Crystal & Symmetry & Theory & Remark & Result \\
\hline
tetragonal LaIrSbO & P4/nmm & r2SCAN meta-GGA & - & quadrupole coupling size (Sb) 137 MHz; highest NQR line (Sb) 41.0 MHz; field gradient Vzz (O) 0.65 ×10²¹ V/m²; field gradient's asymmetry (O) 0.00; quadrupole coupling size (O) 0.404 MHz; highest NQR line (O) 0.121 MHz \\
triclinic NdFeGe2 & P-1 & r2SCAN meta-GGA & 4f levels left out & computed band gap 0.00 eV \\
monoclinic Na2SrZn2S4 & C2/m & r2SCAN meta-GGA & - & electron mass (along b) 0.28 m_e; electron mass (normal to the ab plane) 0.28 m_e; electron mass (along a) 0.35 m_e \\
monoclinic Mg6In5Ga & C2/m & r2SCAN meta-GGA & - & unscreened plasma energy of free electrons 8.04 eV; least unscreened plasma energy over polarisations 7.00 eV; lowest plasmon 11.60 eV; plasmonic quality −ε1/ε2 at 633 nm 0.78; sunlight absorbed by an opaque piece 18 %; daylight through a 10 nm film 13 % \\
hexagonal Hf2BiP & P63/mmc & r2SCAN meta-GGA & - & mean Bader basin volume (Hf) 14.8 Å³; mean Bader basin volume (Bi) 32.1 Å³; mean Bader basin volume (P) 23.4 Å³ \\
monoclinic C5H4CoNO3P & P21/c & r2SCAN+rVV10 & - & quadrupole coupling size (Co) 75.3 MHz; highest NQR line (Co) 15.5 MHz; field gradient Vzz (P) 0.44 ×10²¹ V/m²; field gradient's asymmetry (P) 0.65 \\
orthorhombic In2USnO8 & Cmmm & HSE06 hybrid DFT & - & computed least direct gap 3.64 eV; computed band gap with spin-orbit coupling 3.39 eV; computed least direct gap with spin-orbit coupling 3.41 eV \\
TlBa2LaCu2O7 & Pmm2 & r2SCAN meta-GGA & - & Neel temperature 181 K; mean field temperature 330 K; Curie Weiss temperature -309 K; magnon bandwidth 417 meV; fastest magnon speed 130 km/s; slowest magnon speed 10 km/s \\